Calculated properties

Within DFT-HSE06, the point defect $\mathrm{Pd_{V}}$ in A15 V$_3$Pt (Pm$\bar{3}$n) (1 in 24) is found to have a substitutional energy of 0.36 eV.